At the r2SCAN+rVV10 level, C$_{14}$H$_{10}$O$_2$N$_2$Cl$_2$ in P$\bar{1}$ shows a CBM effective mass of 1.40 m0.